Calculated properties

With r²SCAN, we obtain for Ti2WAl (Fm-3m, No. 225) a lattice constant a of 6.337 Å.
With HSE06, we obtain for a neutral Ag-on-Au antisite (site 1 of 2) in Ba8Au5Ag (I-4) (28-atom cell) a near-Fermi-level density of states (DOS, window half-width ≈ 0.4 eV) of 0.651 states/eV per atom.